Simulation summary

PET-OMat-S (machine-learned potential) gives CdSr$_2$Ba (I4/mmm) (lattice fixed to that of BaSr$_2$Zn) a lowest optical phonon at the zone centre (negative if imaginary) of 41.17 cm⁻¹.

SCAN+rVV10 predicts that In$_4$CuAu (I422) has an energy of formation of -0.14 eV per atom.

SevenNet-0 (machine-learned potential) gives TiZnLu$_2$O$_6$ (R-3) an elastic constant C44 of 48.08 GPa, a Poisson's ratio (Hill average) of 0.308, a longitudinal speed of sound in a polycrystal of 5.046 km/s, a transverse speed of sound in a polycrystal of 2.658 km/s and an elastic Debye temperature of 386.7 K.

PET-OMAD-S (machine-learned potential) predicts that SnTi$_2$Ba$_3$O$_9$ (P-3m1) (remark: without LO-TO splitting) has a top optical phonon of 724 cm⁻¹.

BEEF-vdW gives GeSi7 (R3m) (on the lattice of SnSi7) a theoretical band gap of 0.80 eV.

HSE gives NbV$_2$Si$_2$ (P4/mbm) a volume of 13.8 Å³ per atom.

AM05 gives Pd$_2$Si$_3$ (P6$_3$/mmc) an energy of formation of -0.40 eV per atom.

GGA-PBEsol predicts that CuAgCoTi (P4mm) has a resistivity times mean free path, ρλ (mean over directions) of 11.37 10⁻¹⁶ Ω m², a resistivity times mean free path, ρλ (in the basal plane) of 9.882 10⁻¹⁶ Ω m², a resistivity times mean free path, ρλ (along c) of 16.29 10⁻¹⁶ Ω m² and a Poisson's ratio (Hill average) of 0.387.

HSE gives SnSi$_5$ (P3m1) a theoretical smallest direct gap of 1.099 eV and a hole mass (harmonic mean over directions) of 0.203 m_e.

HSE gives Al$_3$NiCo$_2$ (C2/m) (ε$_{biax}$ = -4.5% in the (001) plane, all other strains zero) a density of states within about 0.2 eV of the Fermi level of 0.197 states/eV per atom, an energy relative to the unstrained cell of 68.23 meV/atom and a mean in-plane stress, positive in tension of -23.27 GPa.

GFN1-xTB (tight binding) gives Si$_2$CN$_4$ (Aea2) (+0.75% shear deformation between [001] and [100]) an energy relative to the unstrained cell of 0.138 meV/atom and a shear stress of 0.412 GPa.

r2SCAN+D4 predicts that Al2Te3Se2 (Cm) has a static permittivity of 21.3.

DD-r2SCANH predicts that ordered ZnS$_{0.5}$Se$_{0.5}$ (P3m1) has a theoretical band gap of 3.04 eV.

GGA-PBEsol gives Ag3SbO4 (P-43n) (+1% uniaxial strain along [110]) (remark: without LO-TO splitting) a top optical phonon of 620 cm⁻¹.

r2SCAN+D3(BJ) gives BiSbSTe$_2$ (Cm) (+2% [010] uniaxial strain) (remark: without LO-TO splitting) a top optical phonon of 215 cm⁻¹.

GGA-PBEsol predicts that Ga$_7$Zn (Fm-3m) has a volume of 17.2 Å³ per atom.

EAM (force field) predicts that Ag$_4$Au (Immm) has a lowest optical phonon at the zone centre (negative if imaginary) of 51.96 cm⁻¹.

In the lab, unstrained BaO2 (I4/mmm) shows a static permittivity of 10.7 (298 K, at 2 MHz). GAM predicts that barium dioxide (Cmcm) (-3.6% [010] uniaxial strain) has a static permittivity of 8.8.

GGA-PBEsol predicts that BaAgAuSiSe4 (C2) has a longitudinal speed of sound in a polycrystal of 2.867 km/s, a transverse speed of sound in a polycrystal of 1.369 km/s and an elastic Debye temperature of 155.1 K.

PET-MAD-S 1.6 (machine-learned potential) predicts that Ga$_3$Zn$_3$Hf (R-3m) (remark: without LO-TO splitting) has a top optical phonon of 231 cm⁻¹.

HSE gives ErTlTe$_2$ (R-3m) (remark: not the ground state; doubtful: the run may have ended in a false, metastable or unconverged electronic or spin state) a volume of 34.6 Å³ per atom.

HSE gives ordered Cd$_{0.5}$Mg$_{0.5}$Te (Pmm2) a volume of 34.5 Å³ per atom.

PBEsol+D3 gives ordered Mg$_{0.4}$Cd$_{0.6}$Se (I-4m2) (+0.5% isotropic strain within the (001) plane) a theoretical smallest direct gap of 1.414 eV.

GGA-PBEsol gives MnFe7 (Fm-3m) (on the lattice of MnNi7) (remark: doubtful; without LO-TO splitting) a top optical phonon of 255 cm⁻¹.